Calculated properties

r2SCAN on HSE06 geometries run on monoclinic HfO2 (P21/c), C on O's site next to Y on Hf's site, charge +2, spin 1/2, on the O site with 3 Hf at a mean 2.08 Å, about C1 symmetry, nucleus: C with 2 O at 1.37 to 1.41 Å, 2 Hf at 2.30 to 2.52 Å and 1 Y at 2.66 Å, part of the defect and with the most spin finished: local spin population from Voronoi analysis = 0.538 electrons